First-principles data

Crystal & Symmetry & System & Method & Remark & Emission peak if radiative (electron capture at charge +2) [eV] \\
\hline
rutile GeO2 & P42/mnm & W on Ge's site & r2SCAN with HSE06 band edges & such peaks were too low in GaN & 1.37 \\